Simulation summary

gaseous GaMe2(vinyl)
functional: PBE0-D3(BJ)
shortest Ga-C bond length (center to ligand): 1.950 angstrom
d_max(Ga-C), center to ligand: 1.961 angstrom
IAO atomic charge at the Ga centre: 0.91 e
q(Ga) of the central atom from Bader analysis: 1.33 e

2×1-reconstructed Si₀.₅Ge₀.₅(100) surface, one H per dimer atom, etch step Cl2(g) → Cl (on a further Ge) + Cl (on a further Si), with the surface's Si-Ge parted (the first reaction of Cl2 near the Si-Ge dimer bond of (*Ge)2(*GeH)SiH), at a site where one Ge atom starts bonded to H at 1.54, Si at 2.40, Si at 2.41, Si at 2.44 Å, 1.22 nm² cell
functional: rev-vdW-DF2//r2SCAN+rVV10
remark: r2SCAN+rVV10 missed its lab check on barriers; another bond may react more easily; one random arrangement of the alloy
activation energy from the adsorbed state: 0.18 eV
transition-state energy relative to the separated reactants: -0.08 eV
reverse barrier: 2.96 eV
overall energy barrier (largest energy rise from any state to any later state): 0.18 eV

W in Pm-3n, substitutional cobalt atom, the lowest of the inequivalent sites
functional: RPBE on r2SCAN geometries
remark: not checked against measurements
heat of solution of Co from bulk cobalt: 0.55 eV

gas-phase reaction Ru(C6H6) + C6H5OH → RuH(OC6H5)(C6H6), second reactant: a molecular model of a phenolic hydroxyl; surface modeled: an oxidised carbon mask, or a resist
functional: ωB97X-D3(BJ)
length of the reacting H–O bond in the second reactant: 0.96 angstrom
MBO of the reacting H–O bond in reactant 2: 0.96

Al at the Mo(110)/Si-terminated 3C-SiC(111) coincidence interface, one solute atom per 0.84 nm², matched at 6:5 surface cells, rotated by 19.5°, SiC strained by 2.3% and 0.2%
functional: PBEsol
remark: the same calculation in r2SCAN missed its lab check; an idealized interface, with no sites tried inside the SiC; includes a transfer of charge that parted faces wouldn't have
Rice-Wang ΔW_sep per solute, solute retained on the cleaved SiC surface (< 0 embrittling): -1.07 eV

3C-SiC in F-43m, interstitial P, charge +5, no free-carrier scattering, 1e20 defects/cm³
functional: r2SCAN + T-matrix and Boltzmann transport
remark: this method missed its lab check on dopants that give free carriers; the defect's scattering is probably a little low; may not be converged in the phonon mesh
κ_L (300 K, boundary MFP 20 nm): 25.7 W/(m·K)
κ_L (300 K, boundary MFP 100 nm): 54.9 W/(m·K)
κ_L (300 K, boundary MFP 1000 nm): 113 W/(m·K)

gaseous ZnEt(NCO), name: ethyl(isocyanato)zinc
functional: binary-encounter-Bethe (BEB) theory on Hartree-Fock orbitals with an ωB97M-V threshold
remark: not checked against measurements
total electron-impact ionization cross section Q_ion(12 eV): 0.272 Å²
total electron-impact ionization cross section Q_ion(15 eV): 1.22 Å²
total electron-impact ionization cross section Q_ion(20 eV): 3.49 Å²
total electron-impact ionization cross section Q_ion(30 eV): 7.25 Å²
total electron-impact ionization cross section Q_ion(50 eV): 10.7 Å²
total electron-impact ionization cross section Q_ion(70 eV): 11.8 Å²

a-InGaZnO₄, O atom (bonded to 1 In, 1 Ga and 1 Zn at 1.83 to 2.16 Å), defect-free, quenched sample 2
functional: r2SCAN
remark: such values missed their lab check; a learned potential made the glass
¹⁷O quadrupole coupling C_Q (eQV_zz/h): 4.81 MHz
asymmetry η_Q of the quadrupole coupling tensor: 0.48

β-phase Si₃N₄ (0001) surface with areal densities of 6.0 NH₂/nm² and 6.0 NH/nm², gain peak (mostly the antisymmetric N-H stretch of hydrogen-bonded NH2 bonded to Si) in the infrared difference spectrum (after less before, reacting groups only, field normal to the surface, 20 cm-1 line width) of the step N-MoF5* + NH3 → N-MoF4(NH2)* + HF (earlier: MoF6 binds at N-H and loses F as HF; one surface proton had also moved), 1.5 nm² cell
functional: r2SCAN+rVV10
remark: not checked against measurements; the product may have lower forms
IR intensity gained per cell (single-line equivalent at equal height): 21 km/mol

BN in F-43m, vacancy-mediated phosphorus diffusion on the nitrogen sublattice, path: the lowest for long-range travel, charge +1
functional: r2SCAN
remark: not checked against measurements
minimum eigenvalue of ΔP_ij = P_ij(saddle) − ⟨P_ij(ground state)⟩, averaged over orientations, P being the elastic dipole tensor (positive for expansion): -10.3 eV
intermediate principal value of the saddle-point elastic dipole tensor relative to the orientation-averaged ground state (positive = expansive): 0.6 eV
largest principal value of the saddle-point elastic dipole tensor relative to the orientationally averaged ground-state dipole tensor (positive for lattice expansion): 37.1 eV

Si, substitutional gallium atom, charge -1, no free-carrier scattering, 1e20 defects/cm³
functional: PBEsol (partly with r2SCAN force constants) + T-matrix and Boltzmann transport
remark: the same calculation in r2SCAN missed its lab check on dopants that give free carriers
avg. phonon-defect relaxation rate 1/τ_def (f = 1 THz): 0.099 ns⁻¹
avg. phonon-defect relaxation rate 1/τ_def (f = 1.5 THz): 0.71 ns⁻¹
avg. phonon-defect relaxation rate 1/τ_def (f = 2 THz): 4.4 ns⁻¹
avg. phonon-defect relaxation rate 1/τ_def (f = 3 THz): 160 ns⁻¹
avg. phonon-defect relaxation rate 1/τ_def (f = 4 THz): 65 ns⁻¹
avg. phonon-defect relaxation rate 1/τ_def (f = 6 THz): 57 ns⁻¹

wurtzite GaN doped with 33.3% Gd on the cation sites, (0001) film at +2% biaxial strain, one quasi-random Ga32Gd16N48 cell
functional: LDA
remark: not checked against measurements
√(C_33^D/ρ): 5.81 km/s

hydroxylated ZrO₂(-111) in the monoclinic phase, with 4.5 bridging OH/nm², tetrakis(dimethylamido)zirconium adsorbed, 1.33 nm² cell
functional: transition-state theory on optB88-vdW//r2SCAN+rVV10
remark: not checked against measurements; includes a rearrangement of the surface
activation energy for molecular desorption from the Arrhenius equation at 250 °C: 2.68 eV
log10 of the first-order rate constant for molecular desorption in s⁻¹ at 150 °C: -6.4
log10 of the first-order rate constant for molecular desorption in s⁻¹ at 250 °C: -0.2
log10 of the first-order rate constant for molecular desorption in s⁻¹ at 350 °C: 3.9
log10 of the first-order rate constant for molecular desorption in s⁻¹ at 450 °C: 6.8

F⁻ attack on a Ga(OH)F(H₂O)-OGa(OH)₂(H₂O) cluster representing Ga₂O₃ with Ga–O bond rupture in aqueous medium, 3 further explicit waters, etchant at 1 mol/L, a path on which the metal first binds the new group
functional: ωB97M-V/C-PCM//B3LYP-D4
remark: this method missed its lab check; the change with temperature is unreliable; the metal has fewer neighbors than in many solids, so may react far more easily than its film; the metal may hold too few waters; ωB97M-V's barriers on metals are below measured ones; forms with a further bridge, which can be much lower, were left out
per-bond log10 TST rate (rate in s⁻¹) for 1 M etchant at T = 80 °C: 9.9

(101) surface of α-cristobalite SiO₂ with 4.9 Q³ silanols/nm², band of the rock of CH3 bonded to C (mixed with the C-C stretch of CH2 bonded to C and Si; skeletal bend at Si bonded to C, two Cl and O; the lower in wavenumber of 2 such; one mode per cell) at the reacting site after the step O-H* + Si(nPr)Cl3 → O-Si(nPr)Cl2* + HCl, 1.6 nm² cell
functional: r2SCAN+rVV10
remark: the product may have lower forms
contribution of the assigned motion to the band: 31 %

[Ag(C₃H₂O₄)(H₂O)₂]⁻ anion in water, roughly seesaw, singlet, ligand bound by 2 carboxyl O; ligand, in any protonation state: malonate
functional: ωB97M-V/SMD//B3LYP-D4 with no outer waters
Ag IAO atomic charge: 0.75 e
intrinsic atomic orbital charge on the malonate ligand: -1.79 e
mean IAO partial charge on the H₂O ligands: 0.02 e
maximum hydrogen IAO charge: 0.432 e